Crystal; Case; Theory; Remark; Result
F-substituted a-InGaZnO4 (initially bare, 1.7 O nm⁻² replaced, 2 F for each); reaction O(surface) + 2 HF(g) → 2 F(surface) + H2O(g), lateral cell area of 1.16 nm²; HSE06//r2SCAN+rVV10; "not checked against measurements; one patch of a glass that a learned potential made"; "average reaction energy from zero to this coverage -1.82 eV; average ΔE of reaction over the coverage range from 0.9 per nm² to the present coverage -1.97 eV"
polar orthorhombic (Pca21) Hf0.5Zr0.5O2 with Ti on 6.25% of the cation sites; (001) film at +1% biaxial strain, one quasi-random Hf15Zr15Ti2O64 cell, uniform polarization reversal with the polar and spacer layers swapping roles; r2SCAN+rVV10; -; "mean distance moved by the anions relative to the cations 0.528 Å; mean effective charge of an anion over its switching displacement -1.92 e"
dissociation step Mo(NH2)(OH)(ad) → Mo(NH2)(ad) + OH(ad) on β-Mo2N(001) with mixed Mo/N termination; -; harmonic transition-state theory on r2SCAN+rVV10//rev-vdW-DF2; "the same calculation in rev-vdW-DF2 missed its lab check on barriers; the program warned about an electronic state"; "log10 of the forward rate constant in s⁻¹ at 200 °C -1.7; log10 of the forward rate constant in s⁻¹ at 300 °C 0.9; log10 of the forward rate constant in s⁻¹ at 400 °C 2.7; base-10 logarithm of the per-site reverse rate constant in s⁻¹ at 300 °C and unit coverages 9.8"
exit-channel complex of the protolysis MoF5(g) + HCl(g) → MoClF4(g) + HF(g); spin doublet; ωB97X-D3(BJ); -; "H–F separation for the bond created by the reaction 0.94 Å; hydrogen-fluorine bond order from Mayer analysis for the bond that the reaction forms 0.90"